DFT results

crystal	symmetry	system	functional	remark	result
CHCHCC* dissociating to C2H2* + C2* on Si/Ti-terminated C54 TiSi2(131) in the a < b < c axis convention	-	-	harmonic transition-state theory on rev-vdW-DF2	this method missed its lab check on barriers	log10 of the forward rate constant in s⁻¹ at 200 °C -4.4; log10 of the forward rate constant in s⁻¹ at 300 °C -1.2; log10 of the forward rate constant in s⁻¹ at 400 °C 1.0; common logarithm of the rate constant of the back reaction in s⁻¹ per site, at 300 °C and unit coverages -1.0
α-cristobalite SiO2(101) with 4.9 single silanols per nm²	-	band of the C-C stretch of CH3 bonded to C (the 3rd highest in wavenumber of 3 such; 2 modes per cell) at the reacting site after the step O-H* + Mo(NtBu)2(NMe2)2 → O-Mo(NtBu)2(NMe2)* + HNMe2, 1.6 nm² cell	rev-vdW-DF2	such values missed their lab check in r2SCAN+rVV10; the product may have lower forms	mean harmonic wavenumber weighted by IR intensity 791 cm^-1
SiClN(CH3)2(a) → N(CH3)2(a) + SiCl(a), CoSi2(110), Co/Si termination	-	-	RPBE//rev-vdW-DF2	not checked against measurements	reaction energy E_rxn, non-interacting separate adsorbates -0.70 eV
IrAl	Pm-3m	vacancy-assisted sodium migration, substituting for Al, as a complex with a vacant Al site	optB86b-vdW on r2SCAN geometries	the same calculation in r2SCAN missed its lab check; may not be converged with the cell's size; an upper bound	activation energy for diffusion with a frozen-in vacancy concentration 2.56 eV
loss of one O atom from adsorbed HCOOH to the Rh(211) surface, leaving CHOH* and O*, at a chlorine precoverage of 5.6 atoms per nm²	-	A = 1.07 nm²	harmonic transition-state theory on RPBE//rev-vdW-DF2	the barrier may be too high, as the path starts above the reactants' lowest state	common logarithm of the rate constant of the back reaction in s⁻¹ per site, at 300 °C and unit coverages 6.4; log10 of the reactive uptake coefficient at 300 °C, excluding site blocking by the layer -24.6
gas-phase dissociative ionization e⁻ + Te(NH2)(NEt2) → Te(NEt2) + NH2⁺ + 2 e⁻	-	-	PBE0-D3(BJ)//ωB97X-D3(BJ)	not checked against measurements	thermodynamic energy threshold E_thr at 0 K 13.20 eV
2H-WSe2 (P63/mmc) with Sb on 6.25% of the Se sites (2.0×10²¹ cm⁻³)	-	bulk layered crystal, periodic array of neutral dopants, at the undoped r2SCAN+rVV10 lattice, no spin-orbit coupling	TASK on r2SCAN+rVV10 geometries	not checked against measurements	shift upon doping of the lowest component of the split minority-spin CBM 0.031 eV; spectral weight carried by the lowest level split from the bottom of the conduction band, for minority spin 79 %; ΔE_CBM (doped − undoped, 2nd-lowest sublevel, minority spin) 0.095 eV; spectral weight of the second-lowest-energy component of the split conduction band minimum in the minority-spin channel 9 %
alpha-aluminum oxide	-	N_O center, μ_tot(q = +1) = 0 μB, μ_tot(q = 0) = 1 μB	DFT-r2SCAN	the spin is unsure; a lower electronic state was found; such energies were too low in their lab check	classical (Franck-Condon) emission energy for radiative electron capture at charge +1 2.30 eV; vertical photoionization energy for hole emission from charge state +1 4.86 eV
amorphous Ga-Zn-O with Ga:Zn = 2:1	-	Ga atom (bonded to 4 O; 3.52 Å from the defect) at an O vacancy (charge 0; the missing O was bonded to 2 Ga and 1 Zn; nearest metals Ga at 1.4 Å, Ga at 1.7 Å, Zn at 2.3 Å, Ga at 3.1 Å and Ga at 3.1 Å)	DFT-r2SCAN	such values missed their lab check; a learned potential made the glass	⁷¹Ga QCC (C_Q) 25.0 MHz; η (EFG) 0.58
defect-free O site near the interface of GeO2 on the Ge(001) substrate	-	0.8 Å into the Ge from interface 2, total charge +1, reaction: H in a bond of the channel → H on the interface's O	DFT-HSE06	one path at one site in one model; the bonds that change differ from those named; not checked against measurements	ETS − EIS 1.24 eV; back-reaction barrier, Eb,rev 2.27 eV; energy of the final state relative to the initial state -1.03 eV
reaction Ir(C2H4)2(Cp)* → Ir(C2H4)(Cp)* + C2H4* on Ir(211) precovered with 4.4 CO per nm²	-	A = 1.82 nm²	harmonic transition-state theory on RPBE//rev-vdW-DF2	the barrier may be far too high, as the path may not begin at the reactant's lowest pose; any barrier to entering the layer is left out	log10 of the reactive uptake coefficient at 300 °C, excluding site blocking by the layer -14.1
HZO (HfZrO4)	Pc	Y_Hf center, polar orthorhombic phase, Hf and Zr in alternate (001) planes, charge 0, spin 1/2, about C1 symmetry, nucleus: Hf with 7 O at 2.09 to 2.21 Å, 2.13 Å from the atom with the most spin	PBEsol on HSE06 geometries	a lower, rearranged state exists; the defect's images may have set the spin's place	Voronoi spin population of the atom -0.007 electrons
clean (101) face of TiO2 in the anatase structure	-	N atom (in C4H12HfN2; bonded to 2 C and Hf, and to Ti of the surface) of the adsorbed product of the step Hf(NMe2)3* → Hf(NMe2)2* + NMe2* (earlier: Hf(NMe2)4 dissociates at its bond to NMe2), areal coverage of 0.86 per square nanometer	r2SCAN+rVV10	the product may have lower forms	smallest bonded N–C distance 1.46 Å; longest N–C bond length 1.47 Å; d_N-Hf 2.24 Å; interatomic distance of the N-Ti bond (adsorbate to substrate) 2.18 Å; perpendicular height above the outermost heavy atom of the adsorbate-free substrate 1.4 Å
cubic SiC (3C, F-43m) with 6.25% of the carbon atoms replaced by zinc (3.0×10²¹ cm⁻³)	-	periodic dopants in the neutral charge state, lattice vectors of the r2SCAN-relaxed undoped host, spin-orbit effects omitted	LAK on r2SCAN geometries	not checked against measurements; the valence band edge is ill-defined	computed Zn p in-gap level position (minority spin, mean) relative to the valence band maximum 1.88 eV; computed minority-spin Zn p in-gap band minimum relative to the VBM 1.57 eV; computed minority-spin Zn p gap-level top, E − E_VBM 2.33 eV; filling of the minority-spin Zn p level in the gap 50 %; percentage of the minority-spin Zn p in-gap level residing on the Zn atom 29 %
H2* → 2 H* on Si-terminated TaSi2(10-12) with 11.8 Si atoms per nm² preadsorbed	-	A = 1.53 nm²	r2SCAN+rVV10//rev-vdW-DF2	the same calculation in rev-vdW-DF2 missed its lab check on clean surfaces' barriers	activation energy (Ea) relative to the adsorbed reactant state 0.52 eV; reverse barrier height, Eb,rev, from products at infinite separation on the surface 1.85 eV; transition-state energy relative to the gas-phase reactant 0.46 eV
amorphous indium gallium zinc oxide with an atomic ratio of In:Ga:Zn = 2:3:1	-	O atom (bonded to 1 In and 2 Ga; 3.01 Å from the defect) at an O vacancy (charge +2; the missing O was bonded to 1 In, 2 Ga and 1 Zn; nearest metals Zn at 2.2 Å, Ga at 2.3 Å, Ga at 2.3 Å, In at 2.5 Å and Ga at 3.3 Å)	HSE06 on r2SCAN geometries	such values missed their lab check; a learned potential made the glass; includes a lasting rearrangement of the glass	nuclear quadrupole coupling constant C_Q of ¹⁷O 6.09 MHz